Calculated properties

W(C2H5)Cl4* fragmentation step giving WCl4* + C2H5* on an W(110) slab
functional: harmonic transition-state theory on RPBE//rev-vdW-DF2
remark: only an estimate, as no saddle converged
log₁₀ of the forward rate constant kf (s⁻¹) at 200 °C: 6.7
log₁₀ of the forward rate constant kf (s⁻¹) at 300 °C: 7.7
log₁₀ of the forward rate constant kf (s⁻¹) at 400 °C: 8.4
base-10 logarithm of the per-site reverse rate constant in s⁻¹ at 300 °C and unit coverages: 4.0

α-cristobalite SiO2(101) with 4.9 single silanols per nm², C atom (in C8H20MoN3; bonded to 3 H and C; one of 6 alike) of the adsorbed product of the step O-Mo(NtBu)2(NMe2)* + NH3 → O-Mo(NtBu)2(NH2)* + HNMe2 (earlier: Mo(NtBu)2(NMe2)2 binds at O-H and loses NMe2 as HNMe2), coverage 0.61 per nm²
functional: r²SCAN ΔSCF on r²SCAN+rVV10 geometries
remark: its lab check passed, but had no case like this; the product may have lower forms
C 1s binding energy (referenced to the vacuum level of the adsorbate-free surface, calibrated to one measured line): 290.18 eV

gaseous HfCl3(dmp), name: trichloro(3-dimethylaminopropyl)hafnium
functional: B2GP-PLYP-D3(BJ)//ωB97X-D3(BJ)
remark: not checked against measurements
IP_vert: 9.19 eV
adiabatic IP: 7.92 eV
adiabatic electron affinity (EA_a): 0.23 eV
vertical photodetachment energy of the anion: 0.90 eV

the gas-phase ion-pair formation e⁻ + SiH(NMe2) → SiH⁺ + NMe2⁻ + e⁻
functional: CCSD(T)//ωB97X-D3(BJ)
remark: not checked against measurements
thermochemical threshold at 0 K: 11.52 eV

PdPb2 in No. 140, r2SCAN-relaxed structure
functional: r2SCAN
vF (Fermi-surface average): 8.48 ×10⁵ m/s

gaseous zinc dichloride (ZnCl2), Zn atom (bonded to 2 Cl), isolated-molecule calculation
functional: HSE06 ΔSCF on r²SCAN+rVV10 geometries
remark: its lab check passed, but lacked some of these elements
core-level Zn 2p3/2 binding-energy shift (relative to Zn bonded to 2 C in gaseous ZnMe2): 2.14 eV

N-Si2Ga dangling bond near the polar GaN/Si3N4 interfaces, 1.3 Å into the amorphous Si3N4 from interface 1, the Ga face, (0001), of GaN against Si3N4, total charge 0, reaction: N• + H2 → N-H + H
functional: HSE06
remark: one path at one site in one model; the start was held apart, and is no minimum; the H2 is bound to the site; the released atom ends up bonded, not free; not checked against measurements
ΔE_rxn: -0.56 eV

InGaZnO4 in No. 10, complex of a tungsten-for-indium substitution and a vacant indium site, Ga and Zn ordered in rows, charge +2, spin 1, on the In site with 6 O at a mean 2.19 Å and the In site with 6 O at a mean 2.19 Å, about C2 symmetry, nucleus: In with 6 O at 2.11 to 2.22 Å, 2.22 Å from the atom with the most spin, mean of 2 alike
functional: r²SCAN on HSE06 geometries
quadrupolar coupling constant CQ of ¹¹⁵In: 145 MHz
spin-up minus spin-down electron count in the atom's Voronoi cell: -0.006 electrons

hydroxylated m-ZrO2(-111), bridging OH coverage 4.5 nm⁻², inhibitor layer of bis(dimethylamino)dimethylsilane (bound by SiMe2(NMe2)2 + H* → SiC4H12N* + C2H7N), in-plane cell area 1.33 nm², areal density of 0.8 molecules/nm²
functional: r²SCAN+rVV10
van der Waals surface coverage: 0.32
maximum pinhole diameter: 6.6 Å
mean molecular height above the surface, measured to the topmost atom: 3.6 Å

CoSi2 in No. 225, freestanding [100]-oriented nanowire, 0.85 nm in diameter,, wire stoichiometry Co8Si16, 24 atoms in the 1D unit cell, temperature 300 K, axial current flow
functional: PBEsol on rescaled r²SCAN geometries
remark: not checked against measurements; functionals differ widely on its moments
ballistic conductance Gb: 2.91 G₀
ballistic conductance normalised to cross-sectional area: 0.400 ×10¹⁵ S/m²
per-area ballistic conductance ratio (G/A)/(G/A)_bulk: 0.496
conductivity normalised by its bulk value at the same constant τ: 0.169

Nd-doped polar orthorhombic HfO2 (Pca2₁) with Nd on 18.8% of cation sites and charge-compensating vacancies on 4.69% of O sites, zero external stress, one Hf26Nd6O61 SQS supercell, one domain, index 1 for the long axis and 3 for the polar axis, pointing along P relative to fluorite
functional: LDA
remark: not checked against measurements; the polar phase is strongly distorted
C44: 78 GPa
C55: 73 GPa
C66: 93 GPa

dication [Ru(C3H4N2)(H2O)5]²⁺ in water, octahedral, singlet, ligand bound by 1 ring N, protonated at ring N; ligand, in any protonation state: pyrazole
functional: ωB97M-V/SMD//B3LYP-D4 with no outer waters
WBI(Ru–N_ring): 0.47
smallest WBI between Ru and a coordinated water molecule: 0.24
largest Ru–water Wiberg bond order: 0.29